## Li2CoAlO4 (R-3m)
r2SCAN+U results
density: 4.26 g/cm³
energy above competing phases: 4 meV/atom

## Mg2Ir3Ge (P6_3/mmc, hexagonal)
GGA-PBEsol results
density: 12.21 g/cm³
states at Fermi level: 0.70 per eV per atom

## SnSO4 (Pnma, orthorhombic)
r²SCAN results
density: 3.99 g/cm³
energy above competing phases: 45 meV/atom
cohesive energy: 4.39 eV/atom
experiment: density = 4.15 g/cm³

## LaLuAg2Te4 (Cmm2, orthorhombic)
r2SCAN+rVV10 results
density: 7.11 g/cm³
energy above competing phases: 48 meV/atom
cohesive energy: 4.21 eV/atom

## Tl2Si4O9 (P6_3/m, hexagonal)
r²SCAN results
density: 5.89 g/cm³
cohesive energy: 5.76 eV/atom

## AgHg (Pnma, orthorhombic)
r²SCAN results
density: 12.92 g/cm³
energy above competing phases: 48 meV/atom
cohesive energy: 1.62 eV/atom
states at Fermi level: 0.31 per eV per atom

## Zn(CN)(NH2) (Pmc2_1, orthorhombic)
r2SCAN+rVV10 results
density: 2.60 g/cm³
energy above competing phases: 100 meV/atom
cohesive energy: 4.12 eV/atom

## Zr3Ti2Sb3Se (P6_3/mcm, hexagonal)
r²SCAN results
density: 7.37 g/cm³
cohesive energy: 4.89 eV/atom
states at Fermi level: 0.586 per eV per atom

## RbZn(SO4)Cl (P21/c)
r²SCAN results
density: 3.21 g/cm³
energy above competing phases: -23 meV/atom
cohesive energy: 4.01 eV/atom

## Na3Sb(AsF6)2F6 (P-3, trigonal)
r²SCAN results
density: 3.35 g/cm³
energy above competing phases: 0 meV/atom
cohesive energy: 3.77 eV/atom

## SiAsCl (Pmn2_1, orthorhombic)
rev-vdW-DF2 results
density: 3.08 g/cm³
energy above competing phases: 40 meV/atom

## BaSr2TeO6 (P2_1/c, monoclinic)
r²SCAN results
density: 5.94 g/cm³
energy above competing phases: 8 meV/atom
cohesive energy: 5.05 eV/atom

## Na2BiAuCl6 (R3, rhombohedral)
r²SCAN results
density: 4.10 g/cm³
energy above competing phases: 64 meV/atom
cohesive energy: 2.87 eV/atom

## KLiTiS3 (C2/c)
r²SCAN results
density: 2.38 g/cm³
energy above competing phases: -1 meV/atom
cohesive energy: 4.24 eV/atom

## MgH2 (P-3m1, trigonal)
r²SCAN results
density: 1.21 g/cm³
energy above competing phases: 71 meV/atom
cohesive energy: 2.32 eV/atom
experiment: MgH2 (P42/mnm): cohesive energy = 2.27 eV per atom; MgH2 (TiO2 type, P42/mnm): density = 1.42 g/cm³

## Ga2O2Se (Cmc21)
r2SCAN+D4 results
density: 5.07 g/cm³

## AuSb3 (Im-3m, cubic)
r2SCAN+rVV10 results
density: 9.16 g/cm³
energy above competing phases: 106 meV/atom
cohesive energy: 2.99 eV/atom
states at Fermi level: 0.51 per eV per atom

## Ag4TeSe3S4 (P1)
GGA-PBEsol results
density: 5.62 g/cm³

## ZrCo3B2 (P6/mmm)
GGA-PBEsol results
density: 7.99 g/cm³
states at Fermi level: 0.55 per eV per atom

## hexagonal Ag2O (P-3m1, trigonal)
r²SCAN results
density: 9.01 g/cm³
energy above competing phases: 95 meV/atom
states at Fermi level: 0.47 per eV per atom
experiment: Ag2O (cubic, Pn-3m): density = 7.22 g/cm³ (298 K)

## NaN3 (R-3m, rhombohedral)
r²SCAN results
density: 1.88 g/cm³
energy above competing phases: -18 meV/atom
cohesive energy: 3.99 eV/atom
experiment: density = 1.846 g/cm³ (hexagonal, 293 K)

## LiAsP2O7 (P2_1, monoclinic)
r²SCAN results
density: 2.89 g/cm³
energy above competing phases: 28 meV/atom
cohesive energy: 4.94 eV/atom

## Hg2Zn2(SO4)3 (C2/c, monoclinic)
r2SCAN+rVV10 results
density: 5.37 g/cm³
energy above competing phases: 49 meV/atom
cohesive energy: 3.91 eV/atom

## SrPbI4 (P2/c, monoclinic)
r2SCAN+rVV10 results
density: 5.26 g/cm³
energy above competing phases: 45 meV/atom
cohesive energy: 3.10 eV/atom

## ordered Cs0.5Rb0.5Au (Fm-3m, cubic)
r²SCAN results
density: 6.89 g/cm³
energy above competing phases: 24 meV/atom
cohesive energy: 2.39 eV/atom

## Li3Ge4Br11 (P-1, triclinic)
r²SCAN results
density: 3.62 g/cm³
energy above competing phases: 29 meV/atom
cohesive energy: 2.88 eV/atom

## ordered ZrSb0.5P0.5 (P6_3/mmc, hexagonal)
r²SCAN results
density: 6.53 g/cm³
energy above competing phases: -103 meV/atom
cohesive energy: 5.62 eV/atom
states at Fermi level: 0.25 per eV per atom

## Y3Cu3Sb4 (I-43d, cubic)
r²SCAN results
density: 7.16 g/cm³
energy above competing phases: 8 meV/atom
cohesive energy: 4.25 eV/atom

## ordered In1.5Al0.5Se3 (Pm, monoclinic)
r2SCAN+rVV10 results
density: 5.31 g/cm³
energy above competing phases: 13 meV/atom
cohesive energy: 3.54 eV/atom

## KLiSiF6 (F-43m, cubic)
r2SCAN+rVV10 results
density: 2.90 g/cm³
energy above competing phases: 40 meV/atom
cohesive energy: 4.81 eV/atom

## Ba5Ga5Sn (P-6m2, hexagonal)
r²SCAN results
density: 5.55 g/cm³
energy above competing phases: 10 meV/atom
cohesive energy: 3.12 eV/atom
states at Fermi level: 0.45 per eV per atom

## Cu2BeF6 (Pnma, orthorhombic)
GGA-PBEsol results
density: 3.93 g/cm³